DFT results

crystal, case, functional, remark, "diffusion activation energy of the defect (charge state +2, 100–400 °C) [eV]", "log₁₀(D₀ / cm² s⁻¹) for charge state +2, 100–400 °C"
V_O in a-InGaZnO4 (cooling rate 270 K/ps), independent structural model 6 with 168 atoms, r2SCAN + transition-state theory, a learned potential made the glass; not checked against measurements, 1.36, -0.5